Simulation summary

With LDA, we obtain for LiSc in P4/mmm, tetragonal (remark: doubtful: the cell and its end members may not have kept one structure) an energy of mixing from Sc and Li in the Fm-3m structure of 234.6 meV/atom.